Calculated properties

a-InGaZnO₄ at a low density of 5.53 g/cm³, O atom (bonded to 3 In and 1 Zn; 2.92 Å from the defect) at interstitial H (charge -1; as H on metal; nearest metals In at 1.8 Å, In at 2.1 Å, Zn at 2.9 Å, In at 3.4 Å and In at 3.5 Å) by HSE06 on r2SCAN geometries (remark: such values missed their lab check; a learned potential made the glass; usually not the lowest form at this charge) => ¹⁷O quadrupole coupling C_Q (eQV_zz/h) 1.18 MHz